DFT results

* fluorinated α-Al2O3(0001), θ(F) = 10.2 nm⁻², reaction AlCl2* + F* → Al vacancy + AlFCl2(g) at a top Al atom (originally bonded to 3 F and 3 O), reconstructed surface, 1.37 nm² cell: rev-vdW-DF2//r2SCAN+rVV10 (remark: not checked against measurements; a state may be metastable; the starting site has a lower form; the surface has many rebuilt forms, and lower ones may exist) desorption energy of the volatile etch product 4.12 eV
* α-AlF3(01-12), 5c site, reaction AlCl3* → Al vacancy + AlCl3(g) at a top Al atom (originally bonded to 5 F), 1.92 nm^2 surface supercell: ωB97M-V//r2SCAN+rVV10 (remark: not checked against measurements; a state may be metastable) desorption energy of the volatile etch product 3.00 eV
* fluorinated (-111) facet of m-HfO2 carrying 18.3 F per square nanometre, reaction Hf(HCOO)* + 3 F* → Hf vacancy + HfF3(HCOO)(g) at a top Hf atom (originally bonded to already come out onto the surface, 6.3 Å from its site, and has 6 F), reconstructed surface, 1.31 nm² cell: rev-vdW-DF2//r2SCAN+rVV10 (remark: not checked against measurements; the surface has many rebuilt forms, and lower ones may exist; the surface is metastable, as it has a lower form) desorption energy of the volatile etch product 2.43 eV